First-principles data

r²SCAN+rVV10 gives C9H12O4 in P-1 an average C Bader charge of 0.37 e, an average H Bader charge of 0.13 e and an average O Bader charge of -1.24 e.